Calculated properties

zinc-blende-type AlN alloyed with Zn and Sn at cation fractions of 25% and 25%, respectively, stress-free, one quasi-random Al24Zn12Sn12N48 cell by r²SCAN+rVV10 => volume per cation 23.64 Å^3
(Li, Ta)-codoped AlN in the rocksalt structure (16.7% and 16.7% of cation sites, respectively), stress-free, one quasi-random Al32Li8Ta8N48 cell by r²SCAN+rVV10 => volume per cation 17.70 Å^3
polar orthorhombic (Pca21) HfO2 with Lu on 6.25% of the cation sites and compensating vacancies on 1.56% of the O sites, (001) film at 0% biaxial strain, one quasi-random Hf30Lu2O63 cell, uniform polarization reversal with the polar and spacer layers swapping roles by r²SCAN+rVV10 => volume per cation site at the transition state 33.37 Å^3, calculated bandgap energy (at the transition state) 4.32 eV
Gd-doped wurtzite GaN with Gd on 33.3% of cation sites, (0001) film at +1% biaxial strain, one quasi-random Ga32Gd16N48 cell, uniform polarization reversal through the layered hexagonal structure by r²SCAN+rVV10 (remark: 4f levels left out) => volume per cation site at the transition state 26.61 Å^3, ratio of lattice constants c/a at the transition state 1.512, calculated bandgap energy (at the transition state) 1.54 eV
lanthanum-doped Hf0.75Zr0.25O2, antipolar orthorhombic phase (Pbca), 6.25% of cation sites doped, 1.56% of oxygen sites vacant as compensation, stress-free, one quasi-random Hf23Zr7La2O63 cell by r²SCAN+rVV10 => volume per cation 33.73 Å^3
polar orthorhombic Hf0.5Zr0.5O2 (space group Pca2₁), (101) film at -1% biaxial strain, one quasi-random Hf16Zr16O64 cell, uniform polarization reversal with oxygen crossing the cation planes, through Pbcm by r²SCAN+rVV10 => volume per cation site at the transition state 32.57 Å^3, calculated bandgap energy (at the transition state) 4.68 eV
zinc-blende-type AlN alloyed with Mg and Sn at cation fractions of 25% and 25%, respectively, stress-free, one quasi-random Al24Mg12Sn12N48 cell by r²SCAN+rVV10 => volume per cation 24.05 Å^3
polar orthorhombic (Pca21) ZrO2 with Ga on 6.25% of the cation sites and compensating vacancies on 1.56% of the O sites, (001) film at -2% biaxial strain, one quasi-random Zr30Ga2O63 cell, uniform polarization reversal with the polar and spacer layers swapping roles by r²SCAN+rVV10 => volume per cation site at the transition state 32.85 Å^3, calculated bandgap energy (at the transition state) 3.98 eV
lanthanum-doped ZrO2, antipolar orthorhombic phase (Pbca), 6.25% of cation sites doped, 1.56% of oxygen sites vacant as compensation, clamped to the polar phase's (111) plane at -2% biaxial strain, in its own lowest orientation, one quasi-random Zr30La2O63 cell by r²SCAN+rVV10 => volume per cation 33.54 Å^3, mean in-plane stress (tensile positive) -7.8 GPa
polar orthorhombic (Pca21) HfO2 with Sr on 3.12% of the cation sites and Ta on 6.25% of the cation sites, stress-free, one quasi-random Hf29Ta2SrO64 cell by r²SCAN+rVV10 => volume per cation 33.28 Å^3, d_polar, anion average, referenced to fluorite sites 0.288 Å
rock salt Zn0.67Mg0.33O with S on 8.33% of the anion sites, stress-free, one quasi-random Zn32Mg16O44S4 cell by r²SCAN+rVV10 => volume per cation 20.16 Å^3
rocksalt AlN co-doped with 2.08% Hf on the cation sublattice and 2.08% C on the anion sublattice, stress-free, one quasi-random Al47HfCN47 cell by r²SCAN+rVV10 => volume per cation 16.67 Å^3
antipolar orthorhombic (Pbca) ZrO2 co-doped with 6.25 cat.% Al and 6.25 cat.% Ta, clamped to the polar phase's (001) plane at 0% biaxial strain, in its own lowest orientation, one quasi-random Zr28Al2Ta2O64 cell by r²SCAN+rVV10 => volume per cation 33.00 Å^3, mean in-plane stress (tensile positive) 0.4 GPa
rocksalt Al0.67Sc0.33N co-doped with 2.08% Si on the cation sublattice and 2.08% C on the anion sublattice, stress-free, one quasi-random Al31Sc16SiCN47 cell by r²SCAN+rVV10 => volume per cation 18.71 Å^3
tetragonal polymorph of Hf0.5Zr0.5O2 (P42/nmc) with 6.25% of its cation sites taken by Ca and 12.5% by Ta, stress-free, one quasi-random Hf13Zr13Ta4Ca2O64 cell by r²SCAN+rVV10 (remark: the tetragonal cell is distorted, and is tetragonal only on average) => volume per cation 34.00 Å^3
yttrium-doped HfO2, antipolar orthorhombic phase (Pbca), 6.25% of cation sites doped, 1.56% of oxygen sites vacant as compensation, clamped to the polar phase's (111) plane at -1% biaxial strain, in its own lowest orientation, one quasi-random Hf30Y2O63 cell by r²SCAN+rVV10 => volume per cation 32.99 Å^3, mean in-plane stress (tensile positive) -3.5 GPa